DFT results

At the WC level, PdNi (R-3m) (+2% isotropic strain within the (0001) plane) shows a total magnetic moment per atom of 0.53 Bohr magnetons per atom.

According to DFT-PBEsol, CuAlCr4S8 (F-43m) (pressurized to 12 GPa) has a total magnetic moment per atom of 0.83 Bohr magnetons per atom.

At the r2SCAN+rVV10 level, Eu2OSe (R-3m) shows a total magnetic moment per atom of 3.50 Bohr magnetons per atom.

At the DFT (r2SCAN) level, Pb2BiVO6 (P4/mmm) (pressurized to 12 GPa) (remark: not the ground state) shows a total magnetic moment per atom of 0.12 Bohr magnetons per atom.

According to DFT (r2SCAN), Ni6CuAl (P4/mmm) (strained +5.4% in shear between [001] and [110]) has a total magnetic moment per atom of 0.32 Bohr magnetons per atom.

According to DFT-PBE, Fe2RhCo (P4/mmm) has a total magnetic moment per atom of 2.14 Bohr magnetons per atom.

At the DFT (r2SCAN) level, CrTi6C4Si (P-6m2) shows a total magnetic moment per atom of 0.19 Bohr magnetons per atom.

According to DFT-PBEsol, AlCoPtNi (Pmmm) has a total magnetic moment per atom of 0.43 Bohr magnetons per atom.

At the DFT-PBEsol level, MnPdNi6 (P4/mmm) shows a total magnetic moment per atom of 0.82 Bohr magnetons per atom.

According to DFT-PBE, Fe2IrPd (P4/mmm) (+0.8% isotropic strain within the (001) plane) has a total magnetic moment per atom of 0.00 Bohr magnetons per atom.

According to DFT (LDA), MnFe5 (P-3m1) (-1.5% isotropic strain within the (0001) plane) has a total magnetic moment per atom of 1.76 Bohr magnetons per atom.

According to DFT (LDA), hexagonal gadolinium oxide (P-3m1) has a total magnetic moment per atom of 2.80 Bohr magnetons per atom.

According to DFT-PBEsol, CoNi2Pd (P2/m) has a total magnetic moment per atom of 0.89 Bohr magnetons per atom.

At the DFT-PBE level, CdMnTe2 (I-42d) (remark: not the ground state) shows a total magnetic moment per atom of 1.25 Bohr magnetons per atom.

At the DFT-PBE level, Ca3PtNi6B2 (R-3m) shows a total magnetic moment per atom of 0.00 Bohr magnetons per atom.

According to DFT (LDA), Fe3Pd (R-3m) (lattice parameters set to Fe3Co values) has a total magnetic moment per atom of 1.61 Bohr magnetons per atom.

At the DFT-PBEsol level, SrMnS3 (P63mc) shows a total magnetic moment per atom of 0.58 Bohr magnetons per atom.

According to rSCAN, iron (Fe) (Im-3m) (ferromagnetic (001) planes stacked antiferromagnetically) has a total magnetic moment per atom of 0.00 Bohr magnetons per atom. Experiment gives Fe (bcc, Im-3m) a saturation moment per atom of 2.2 μB (0 K).

According to WC, lanthanum titanium trioxide (LaTiO3) (P3m1) has a total magnetic moment per atom of 0.20 Bohr magnetons per atom. As measured, LaTiO3 (phase not stated) has a saturation moment per atom of 0.0014 μB (polycrystal, 4.2 K, weak ferromagnet, approximate value).

At the DFT (LDA) level, VPtS4 (P2/m) (pressurized to 2 GPa) shows a total magnetic moment per atom of 0.18 Bohr magnetons per atom.

According to r2SCAN0, CuFeC2O6 (R-3) has a total magnetic moment per atom of 0.50 Bohr magnetons per atom.

At the HSE03 level, rutile manganese(II) fluoride (P42/mnm) (+1.2% isotropic strain within the (001) plane) (remark: not the ground state) shows a total magnetic moment per atom of 1.67 Bohr magnetons per atom.

According to DFT-PBE, Mn2SeTe (P-6m2) (-1.2% biaxial strain in the (0001) plane) has a total magnetic moment per atom of 0.00 Bohr magnetons per atom.

According to DFT-PBE, FeO (C2/m) has a total magnetic moment per atom of 1.71 Bohr magnetons per atom.